Calculated properties

r²SCAN run on La₂Zn₄SnGe₃ (space group P4̄m2) finished: electron occupation of the 4p subshell per germanium atom = 3.5, EF-referenced center of mass of the occupied Ge 4p partial DOS = -3.43 eV
r²SCAN run on DyAgSe₂ (space group P2₁2₁2₁) finished: electron effective mass along the a axis = 0.42 m_0, effective mass of electrons along the crystallographic b axis = 1.4 m_0, effective electron mass in the c direction = 2.7 m_0